DFT results

crystal, space group, method, result
Sr3Rh4Pb13, Pm-3n, DFT-r2SCAN, states at Fermi level with spin-orbit coupling 0.49 per eV per atom
MgAg₂SbS₄, #82, r2SCAN+rVV10, states at Fermi level with spin-orbit coupling 0.26 per eV per atom
PtRu₂Nb, #123, DFT-r2SCAN, states at Fermi level with spin-orbit coupling 0.69 per eV per atom; cohesive energy with spin-orbit coupling 6.37 eV/atom
Ga₁₂Zn₆Pt, #148, DFT-r2SCAN, states at Fermi level with spin-orbit coupling 0.33 per eV per atom
CuCaSb, #187, DFT-r2SCAN, states at Fermi level with spin-orbit coupling 0.15 per eV per atom
SnCu₆Pd₁₂, #148, DFT-r2SCAN, states at Fermi level with spin-orbit coupling 0.54 per eV per atom
FrLi2Te2, P4/nmm, r2SCAN+rVV10, states at Fermi level with spin-orbit coupling 0.13 per eV per atom
Sn₂Mg₂SrBa, #164, DFT-r2SCAN, states at Fermi level with spin-orbit coupling 0.10 per eV per atom
TiSbS4, C2/m, r2SCAN+rVV10, states at Fermi level with spin-orbit coupling 0.34 per eV per atom
ZnPt₂Mn, #47, DFT-r2SCAN, states at Fermi level with spin-orbit coupling 0.25 per eV per atom; cohesive energy with spin-orbit coupling 4.42 eV/atom
Pt₂As, #12, DFT-r2SCAN, states at Fermi level with spin-orbit coupling 0.32 per eV per atom
Rb4CePa3O12, Im-3m, DFT-r2SCAN, states at Fermi level with spin-orbit coupling 0.21 per eV per atom
Ga₂Au₃Pt, #36, DFT-r2SCAN, states at Fermi level with spin-orbit coupling 0.28 per eV per atom
Sn₂GaInSr₃, #44, DFT-r2SCAN, states at Fermi level with spin-orbit coupling 0.28 per eV per atom
La2MgAu4Ge3, P-4m2, DFT-r2SCAN, states at Fermi level with spin-orbit coupling 0.33 per eV per atom
Cu₂Pd₃Hf₂, #12, DFT-r2SCAN, states at Fermi level with spin-orbit coupling 0.36 per eV per atom
Al₈Pt, #139, DFT-r2SCAN, states at Fermi level with spin-orbit coupling 0.40 per eV per atom; cohesive energy with spin-orbit coupling 3.99 eV/atom
Th2Se3, Pnma, r2SCAN+rVV10, states at Fermi level with spin-orbit coupling 0.46 per eV per atom
ZnNi₁₄W, #123, DFT-r2SCAN, states at Fermi level with spin-orbit coupling 0.92 per eV per atom; cohesive energy with spin-orbit coupling 4.58 eV/atom
AuRhMn₂N, #123, DFT-r2SCAN, states at Fermi level with spin-orbit coupling 0.41 per eV per atom
Au₃La₄Sb₈, #115, r2SCAN+rVV10, states at Fermi level with spin-orbit coupling 0.30 per eV per atom
Al₃CuIrCoHf₃, #174, DFT-r2SCAN, states at Fermi level with spin-orbit coupling 0.21 per eV per atom; cohesive energy with spin-orbit coupling 5.53 eV/atom
PtPd₁₄V, #123, DFT-r2SCAN, states at Fermi level with spin-orbit coupling 1.29 per eV per atom
Sc3Pt2In3, P-62m, DFT-r2SCAN, states at Fermi level with spin-orbit coupling 0.53 per eV per atom
Sn₂Ag₆Mg, #136, DFT-r2SCAN, states at Fermi level with spin-orbit coupling 0.28 per eV per atom
LaPd4Bi4, I4/m, r2SCAN+rVV10, states at Fermi level with spin-orbit coupling 0.50 per eV per atom
Ir₂RhMn, #123, DFT-r2SCAN, states at Fermi level with spin-orbit coupling 0.89 per eV per atom; cohesive energy with spin-orbit coupling 5.55 eV/atom
ReMo₃Nb₄, #47, DFT-r2SCAN, states at Fermi level with spin-orbit coupling 0.53 per eV per atom
Pt₃Ni, #12, DFT-r2SCAN, states at Fermi level with spin-orbit coupling 0.88 per eV per atom; cohesive energy with spin-orbit coupling 5.07 eV/atom
Ba3BiO, Pm-3m, r2SCAN+rVV10, states at Fermi level with spin-orbit coupling 0.54 per eV per atom
Au₂Pd₆Cr, #136, DFT-r2SCAN, states at Fermi level with spin-orbit coupling 1.08 per eV per atom
Ir₄MnV₃, #65, DFT-r2SCAN, states at Fermi level with spin-orbit coupling 0.65 per eV per atom; cohesive energy with spin-orbit coupling 5.88 eV/atom